In2ZrBr6 (Fm-3m) was studied in r2SCAN+rVV10 with independent particles and r2SCAN+rVV10's gap, where its high-frequency dielectric constant ε<sub>∞</sub> in the independent-particle approximation equals 5.34, its reciprocal dispersive power equals 7.8 and its spread of the absorption onset energy E<sub>onset</sub> between polarisations equals 0.00 eV.